MS0 run on trigonal RaSr2Pb6As6 (P-31m, No. 162) (remark: doubtful) finished: hole conductivity effective mass (directional harmonic mean) = 0.884 m₀
mBJ run on orthorhombic Sr3SnTe4 (Pmm2, No. 25) finished: hole conductivity effective mass (directional harmonic mean) = 0.373 m₀
r2SCAN meta-GGA run on Xe (Im-3m), +2.4% shear strain between [001] and [110] (remark: doubtful) finished: hole conductivity effective mass (directional harmonic mean) = 2.119 m₀
TM run on 9R-zinc sulfide (R3m, No. 160) (remark: doubtful: the cell isn't fully relaxed) finished: hole conductivity effective mass (directional harmonic mean) = 0.461 m₀ [experiment: ZnS (phase not stated): hole mass 0.58 m_e (300 K, zincblende and wurtzite not distinguished)]
TASK run on orthorhombic SrCaPd2O6 (Amm2, No. 38), ε = -2.4% along [010], all other strain components zero finished: hole conductivity effective mass (directional harmonic mean) = 2.083 m₀
mBEEF run on cubic barium aluminum niobate (Ba2AlNbO6) (Fm-3m, No. 225), -1% isotropic strain within the (111) plane (remark: doubtful: the result may have an error that comes from the set-up or the analysis) finished: hole conductivity effective mass (directional harmonic mean) = 1.309 m₀
DFT (PBEsol) run on triclinic LiBaSbICl5 (P1, No. 1) finished: hole conductivity effective mass (directional harmonic mean) = 1.612 m₀
DFT (PBEsol) run on orthorhombic InGa2Sc3N6 (Amm2, No. 38), -1% isotropic strain within the (001) plane finished: hole conductivity effective mass (directional harmonic mean) = 0.184 m₀, elastic strain energy = 1.845 meV per atom, mean in-plane stress σ_∥ (positive = tensile) = -2.219 GPa
HSE06 hybrid DFT run on orthorhombic Na2TaNbO6 (Imm2, No. 44) (remark: doubtful) finished: hole conductivity effective mass (directional harmonic mean) = 1.553 m₀
r2SCAN meta-GGA run on monoclinic Pb3HgSSe3 (Pm, No. 6) finished: hole conductivity effective mass (directional harmonic mean) = 0.368 m₀, optical transition energy (median) = 3.586 eV
DFT (PBEsol) run on triclinic La3In3Se2S4 (P1, No. 1) finished: hole conductivity effective mass (directional harmonic mean) = 0.363 m₀, shear modulus (VRH average) = 12.89 GPa, Hill Young's modulus E_H = 32.70 GPa, Poisson's ratio (Hill) = 0.269, v_L (polycrystal) = 2.825 km s⁻¹
r²SCAN+rVV10 run on rhombohedral InBiSe2 (R3m, No. 160), +1% uniaxial deformation along [1-100] finished: hole conductivity effective mass (directional harmonic mean) = 0.239 m₀, elastic strain energy = 0.374 meV per atom, stress along the uniaxial loading direction (positive for tension) = 0.413 GPa
DFT (PBEsol) run on rhombohedral MgCd3SeTe3 (R3m, No. 160) finished: hole conductivity effective mass (directional harmonic mean) = 0.195 m₀
r²SCAN+D4 run on SbCl5 (P21/c) finished: hole conductivity effective mass (directional harmonic mean) = 2.360 m₀
DFT-LDA run on cubic LiVRhTl (F-43m, No. 216), lattice parameters set to LiTaRhTl values (remark: doubtful: the gap is so narrow that the bands may be inverted) finished: hole conductivity effective mass (directional harmonic mean) = 0.297 m₀
r²SCAN+rVV10 run on C10H8BrN3O2 (P21/m) finished: hole conductivity effective mass (directional harmonic mean) = 4.768 m₀
GLLB-SC run on monoclinic Cd2HgZnS4 (Pm, No. 6), +3% isotropic strain within the (001) plane finished: hole conductivity effective mass (directional harmonic mean) = 0.413 m₀
rVV10 run on rhombohedral Pb2GeBr6 (R-3m, No. 166) (remark: doubtful) finished: hole conductivity effective mass (directional harmonic mean) = 0.899 m₀
MVS run on tetragonal silver perrhenate (AgReO4) (I4_1cd, No. 110) (remark: doubtful) finished: hole conductivity effective mass (directional harmonic mean) = 6.192 m₀
SCAN run on CaCdOS (P63mc), +1% uniaxial strain along [0001] finished: hole conductivity effective mass (directional harmonic mean) = 0.559 m₀
HSE06+D3(BJ) run on triclinic C10H14O4Pt (P-1, No. 2), at 2 GPa (remark: doubtful) finished: hole conductivity effective mass (directional harmonic mean) = 1.493 m₀
DFT (PBEsol) run on monoclinic Li2MgZrSeS3 (Pm, No. 6) finished: hole conductivity effective mass (directional harmonic mean) = 0.677 m₀, shear modulus (VRH average) = 34.80 GPa, Hill Young's modulus E_H = 86.04 GPa, Poisson's ratio (Hill) = 0.236, v_L (polycrystal) = 5.356 km s⁻¹
optB88-vdW+U run on monoclinic C7H4NiO2S7 (C2/c, No. 15) finished: hole conductivity effective mass (directional harmonic mean) = 3.403 m₀
TASK run on orthorhombic CH4N2Te (P2_12_12, No. 18) (remark: doubtful) finished: hole conductivity effective mass (directional harmonic mean) = 1.093 m₀
r2SCAN meta-GGA run on Rb2HfCl4Br2 (C2/m) (remark: doubtful) finished: hole conductivity effective mass (directional harmonic mean) = 1.438 m₀
r²SCAN+rVV10 run on O1-NiO2 (P-3m1) (remark: doubtful) finished: hole conductivity effective mass (directional harmonic mean) = 3.359 m₀
TASK run on monoclinic ordered InSe0.5S0.5 (Cm, No. 8) finished: hole conductivity effective mass (directional harmonic mean) = 0.408 m₀
DFT (PBEsol) run on orthorhombic LiNaBi2Ti4O12 (Amm2, No. 38) (remark: doubtful: it relaxed to a cell whose proportions differ from the given one's by over 8%) finished: hole conductivity effective mass (directional harmonic mean) = 1.305 m₀
r2SCAN meta-GGA run on TlSeO2F (P21/m), on the lattice of KSeO2F finished: hole conductivity effective mass (directional harmonic mean) = 1.606 m₀
r²SCAN+D3(BJ) run on monoclinic CH6N4O4 (P2_1/c, No. 14), at 6 GPa (remark: doubtful) finished: hole conductivity effective mass (directional harmonic mean) = 2.096 m₀
DFT (PBEsol) run on monoclinic Sr2BiSbO6 (C2/m, No. 12) (remark: doubtful) finished: hole conductivity effective mass (directional harmonic mean) = 1.111 m₀
r²SCAN+rVV10 run on triclinic C5H5N3S (P-1, No. 2) (remark: doubtful) finished: hole conductivity effective mass (directional harmonic mean) = 3.581 m₀